YIr₂Ga₂ [P4/nmm] / r2SCAN / 4d orbital population per Y atom (occupied states): 1.8 / mean energy of the filled yttrium 4d states measured from the Fermi level: -2.93 eV / 5d orbital population per Ir atom (occupied states): 8.1 / mean energy of the filled iridium 5d states measured from the Fermi level: -2.71 eV / 4s orbital population per Ga atom (occupied states): 1.1 / mean energy of the filled gallium 4s states measured from the Fermi level: -7.31 eV
Na3Li2PuO6 [C2/m] / r2SCAN+U / 6d orbital population per Pu atom (occupied states): 1.7 / centroid of the occupied Pu 6d PDOS (E_VBM = 0): -3.18 eV / 5f orbital population per Pu atom (occupied states): 4.7 / centroid of the occupied Pu 5f PDOS (E_VBM = 0): -1.71 eV / 2p orbital population per O atom (occupied states): 4.8 / centroid of the occupied O 2p PDOS (E_VBM = 0): -1.77 eV
Cs₂Rb₂OCl₂ [I4/mmm] / r2SCAN+rVV10 / 5p orbital population per Cs atom (occupied states): 5.9 / centroid of the occupied Cs 5p PDOS (E_VBM = 0): -9.62 eV / 4p orbital population per Rb atom (occupied states): 6.0 / centroid of the occupied Rb 4p PDOS (E_VBM = 0): -11.34 eV / 2p orbital population per O atom (occupied states): 5.5 / centroid of the occupied O 2p PDOS (E_VBM = 0): -0.58 eV
filled skutterudite TbRu₄P₁₂ / r2SCAN / 5d orbital population per Tb atom (occupied states): 2.0 / mean energy of the filled terbium 5d states measured from the Fermi level: -3.94 eV / 4d orbital population per Ru atom (occupied states): 7.4 / mean energy of the filled ruthenium 4d states measured from the Fermi level: -2.50 eV / 3p orbital population per P atom (occupied states): 3.4 / mean energy of the filled phosphorus 3p states measured from the Fermi level: -3.98 eV
Ni₆SnS₂ [I4mm] / r2SCAN / 3p orbital population per S atom (occupied states): 4.6 / mean energy of the filled sulfur 3p states measured from the Fermi level: -5.59 eV
RbAgS₄ [P2₁2₁2₁] / r2SCAN+rVV10 / 4p orbital population per Rb atom (occupied states): 6.0 / centroid of the occupied Rb 4p PDOS (E_VBM = 0): -10.79 eV / 4d orbital population per Ag atom (occupied states): 9.8 / centroid of the occupied Ag 4d PDOS (E_VBM = 0): -3.43 eV / 3p orbital population per S atom (occupied states): 4.4 / centroid of the occupied S 3p PDOS (E_VBM = 0): -3.48 eV
PdIn [Cmcm] / r2SCAN / 4d orbital population per Pd atom (occupied states): 9.4 / mean energy of the filled palladium 4d states measured from the Fermi level: -3.36 eV / 5s orbital population per In atom (occupied states): 1.0 / mean energy of the filled indium 5s states measured from the Fermi level: -6.51 eV / 5p orbital population per In atom (occupied states): 2.0 / mean energy of the filled indium 5p states measured from the Fermi level: -3.79 eV
C₁₄H₁₄Cl₂N₄Zn [P2₁] / r2SCAN+rVV10 / 3d orbital population per Zn atom (occupied states): 10 / centroid of the occupied Zn 3d PDOS (E_VBM = 0): -4.92 eV / 2p orbital population per C atom (occupied states): 2.8 / centroid of the occupied C 2p PDOS (E_VBM = 0): -4.37 eV / 2p orbital population per N atom (occupied states): 3.2 / centroid of the occupied N 2p PDOS (E_VBM = 0): -4.80 eV
Ac₃AlVS₇ [P6₃] / r2SCAN / 3p orbital population per S atom (occupied states): 4.7 / centroid of the occupied S 3p PDOS (E_VBM = 0): -3.07 eV
Fe₂Ni₅Pt₅ [C2/m] / r2SCAN / 3d orbital population per Fe atom (occupied states): 6.5 / mean energy of the filled iron 3d states measured from the Fermi level: -3.79 eV / 3d orbital population per Ni atom (occupied states): 8.8 / mean energy of the filled nickel 3d states measured from the Fermi level: -2.05 eV / 5d orbital population per Pt atom (occupied states): 9.0 / mean energy of the filled platinum 5d states measured from the Fermi level: -3.81 eV
CrTe₂I [C2/m] / r2SCAN+rVV10 / 3d orbital population per Cr atom (occupied states): 4.8 / centroid of the occupied Cr 3d PDOS (E_VBM = 0): -2.13 eV / 5s orbital population per Te atom (occupied states): 1.9 / centroid of the occupied Te 5s PDOS (E_VBM = 0): -11.24 eV / 5p orbital population per Te atom (occupied states): 4.2 / centroid of the occupied Te 5p PDOS (E_VBM = 0): -2.92 eV
C₁₃H₁₅F₃N₂OS [P2₁] / r2SCAN+rVV10 / 2p orbital population per N atom (occupied states): 3.6 / centroid of the occupied N 2p PDOS (E_VBM = 0): -4.12 eV / 3p orbital population per S atom (occupied states): 2.7 / centroid of the occupied S 3p PDOS (E_VBM = 0): -4.64 eV / 2p orbital population per F atom (occupied states): 5.0 / centroid of the occupied F 2p PDOS (E_VBM = 0): -6.37 eV
Sn₂SiF₈ [C2/m] / r2SCAN+rVV10 / 5s orbital population per Sn atom (occupied states): 1.8 / centroid of the occupied Sn 5s PDOS (E_VBM = 0): -2.67 eV / 5p orbital population per Sn atom (occupied states): 0.8 / centroid of the occupied Sn 5p PDOS (E_VBM = 0): -3.51 eV / 3p orbital population per Si atom (occupied states): 0.7 / centroid of the occupied Si 3p PDOS (E_VBM = 0): -6.32 eV
KLiCu₂Te₂ [C2/m] / r2SCAN / 5p orbital population per Te atom (occupied states): 5.0 / centroid of the occupied Te 5p PDOS (E_VBM = 0): -3.00 eV
Nb₅Cr₄Al [P4/mmm] / r2SCAN / 4d orbital population per Nb atom (occupied states): 4.3 / mean energy of the filled niobium 4d states measured from the Fermi level: -2.25 eV / 3d orbital population per Cr atom (occupied states): 5.1 / mean energy of the filled chromium 3d states measured from the Fermi level: -1.59 eV / 3p orbital population per Al atom (occupied states): 2.2 / mean energy of the filled aluminum 3p states measured from the Fermi level: -3.09 eV
Zr₃InS [Cmcm] / r2SCAN / 3p orbital population per S atom (occupied states): 4.3 / mean energy of the filled sulfur 3p states measured from the Fermi level: -5.98 eV
BaSb₂O₄ [C2/m] / r2SCAN+rVV10 / 2p orbital population per O atom (occupied states): 5.1 / centroid of the occupied O 2p PDOS (E_VBM = 0): -2.39 eV
Zr₈C₃ON₄ [R3̄m] / r2SCAN / 2p orbital population per N atom (occupied states): 4.2 / mean energy of the filled nitrogen 2p states measured from the Fermi level: -5.05 eV
BaSn₂O₃ [Imma] / r2SCAN / 5p orbital population per Ba atom (occupied states): 5.9 / centroid of the occupied Ba 5p PDOS (E_VBM = 0): -12.52 eV / 5s orbital population per Sn atom (occupied states): 1.4 / centroid of the occupied Sn 5s PDOS (E_VBM = 0): -5.26 eV / 5p orbital population per Sn atom (occupied states): 1.4 / centroid of the occupied Sn 5p PDOS (E_VBM = 0): -3.38 eV
Tl₂CeU₂S₆ [C2/m] / r2SCAN+rVV10 / 6s orbital population per Tl atom (occupied states): 1.9 / mean energy of the filled thallium 6s states measured from the Fermi level: -5.44 eV / 6p orbital population per Tl atom (occupied states): 0.8 / 5d orbital population per Ce atom (occupied states): 1.7 / 4f orbital population per Ce atom (occupied states): 1.2 / mean energy of the filled cerium 4f states measured from the Fermi level: -0.60 eV
FeRh₂Pt [Pmm2] / r2SCAN / 3d orbital population per Fe atom (occupied states): 6.4 / mean energy of the filled iron 3d states measured from the Fermi level: -3.58 eV / 4d orbital population per Rh atom (occupied states): 8.2 / mean energy of the filled rhodium 4d states measured from the Fermi level: -2.93 eV / 5d orbital population per Pt atom (occupied states): 8.9 / mean energy of the filled platinum 5d states measured from the Fermi level: -3.87 eV
C₁₆H₁₄N₂O₃S [P1̄] / r2SCAN+rVV10 / 2p orbital population per N atom (occupied states): 3.9 / centroid of the occupied N 2p PDOS (E_VBM = 0): -4.71 eV / 3p orbital population per S atom (occupied states): 1.4 / centroid of the occupied S 3p PDOS (E_VBM = 0): -7.86 eV
Fe₂CoZnC [C2/m] / r2SCAN / 3d orbital population per Fe atom (occupied states): 6.7 / mean energy of the filled iron 3d states measured from the Fermi level: -2.82 eV / 3d orbital population per Co atom (occupied states): 7.7 / mean energy of the filled cobalt 3d states measured from the Fermi level: -2.48 eV / 3d orbital population per Zn atom (occupied states): 10 / mean energy of the filled zinc 3d states measured from the Fermi level: -7.30 eV
TlGdSiSe4 [P21] / r2SCAN+rVV10 / 6s orbital population per Tl atom (occupied states): 1.9 / centroid of the occupied Tl 6s PDOS (E_VBM = 0): -4.06 eV / 6p orbital population per Tl atom (occupied states): 0.9 / 5d orbital population per Gd atom (occupied states): 1.8 / 4f orbital population per Gd atom (occupied states): 7.1 / centroid of the occupied Gd 4f PDOS (E_VBM = 0): -4.66 eV